Computed values

Compound & Symmetry & System & Theory & Remark & Result \\
\hline
rhombohedral KNa$_{2}$YCl$_{6}$ & No. 146 & neutral Na-site vacancy (site 1 of 2), relative to the pure elements, supercell of 30 atoms & r2SCAN meta-GGA & - & energy of formation 5.48 eV \\
orthorhombic Mg$_{7}$ZnO$_{8}$ & No. 47 & - & r2SCAN meta-GGA & - & lattice parameter along the a axis 2.975 Å; b 5.947 Å; length of lattice vector c 8.409 Å \\
orthorhombic RuNi$_{4}$ & No. 71 & (001) face, 6.2 Å thick layer & DFT (PBEsol) & - & work function 4.26 eV \\
BaLa2Co & P-3m1 & (11-20) surface, 8.1 Å film & HSE06 hybrid DFT & doubtful: it includes the strain energy of another functional's geometry & surface formation energy 0.64 J m-2 \\
trigonal GaAl$_{2}$N$_{3}$ & No. 157 & (10$\bar{1}$0) face, 4.7 Å thick layer & sX-LDA & - & ionization potential (IP) 6.08 eV \\
rhombohedral ScInSe$_{2}$ & No. 160 & - & SevenNet-0 (machine-learned potential) & without LO-TO splitting & maximum zone-center phonon frequency (no LO-TO splitting) 212 cm-1 \\
gamma-PbGe$_{4}$O$_{9}$ & - & neutral H interstitial defect, relative to the pure elements, supercell of 28 atoms & DFT (PBEsol) & - & energy of formation 1.27 eV \\
monoclinic Ni$_{2}$BiSbAs$_{2}$ & No. 4 & - & SCAN & - & electronic density of states near the Fermi level (within about 0.4 eV) 0.386 states/eV per atom \\
trigonal SrInGeH & No. 156 & - & r2SCAN meta-GGA & - & lattice parameter along the a axis 4.433 Å; length of lattice vector c 5.158 Å \\
Cu4C4N4SeS3 & R3m & - & DFT (PBEsol) & - & effective mass of electrons 2.20 m_0 \\
Zr2VC & P63/mmc & (11-20) surface, 4.8 Å film & r2SCAN meta-GGA & doubtful & work function 3.29 eV \\
monoclinic Pd$_{4}$AgO$_{8}$ & No. 12 & (110) face, 10.4 Å thick layer & r2SCAN meta-GGA & - & computed band gap 0.00 eV \\
monoclinic Rb$_{2}$HOBr & No. 11 & (100) face, 13.1 Å thick layer & mTASK & - & ionization potential (IP) 3.99 eV \\
monoclinic HfW$_{3}$C$_{4}$ & No. 12 & (010) face, 4.7 Å thick layer & r2SCAN meta-GGA & - & electronic density of states near the Fermi level (within about 0.2 eV) 0.573 states/eV per atom \\
monoclinic BaSiSe$_{3}$ & No. 12 & Al at the Si position, substitution level 1/8 & DFT-LDA & doubtful: it includes the strain energy of another functional's geometry & substitutional energy -0.06 eV \\
tetragonal Fe$_{5}$CoNi$_{4}$ & No. 123 & (110) face, 3.5 Å thick layer & PBEsol+DMFT & - & maximum long-time d-shell magnetic moment in the paramagnetic phase 2.743 μB; largest instantaneous d-shell magnetic moment 2.882 μB \\
monoclinic PbSn$_{5}$S$_{6}$ & No. 12 & - & DFT-LDA & doubtful: it includes the strain energy of another functional's geometry & enthalpy of formation -0.54 eV atom⁻¹ \\
trigonal In$_{5}$GaAs$_{6}$ & No. 156 & neutral In-site vacancy (site 1 of 5), relative to the pure elements, supercell of 36 atoms & DFT-LDA & doubtful: it includes the strain energy of another functional's geometry & energy of formation 3.44 eV \\
monoclinic Ba$_{6}$Cu$_{3}$Al$_{2}$Ga$_{19}$ & No. 3 & dopants far apart & DFT (PBEsol) & doubtful & electronic density of states near the Fermi level (within about 0.4 eV) 0.351 states/eV per atom \\
triclinic RbCdGeAs$_{2}$ & No. 2 & (110) face, 12.5 Å thick layer & MGGAC & - & electron affinity (EA) 2.26 eV \\
orthorhombic RaAg$_{2}$SnSe$_{4}$ & No. 23 & - & PET-MAD-S 1.6 (machine-learned potential) & - & K$_{0}$ 32 GPa \\
Cs2NbBr2I4 & C2/m & (110) surface, 6.8 Å film & r2SCAN meta-GGA & - & surface formation energy 0.10 J m-2 \\
hexagonal MgYZn & No. 189 & (10$\bar{1}$0) face, 12.9 Å thick layer & DFT (PBEsol) & - & surface formation energy 1.33 J m-2 \\
triclinic In$_{2}$Ga$_{3}$Al$_{3}$Sb$_{8}$ & No. 1 & neutral In-site vacancy (site 1 of 2), relative to the pure elements, supercell of 32 atoms & HSE06 hybrid DFT & doubtful: it includes the strain energy of another functional's geometry & energy of formation 3.06 eV \\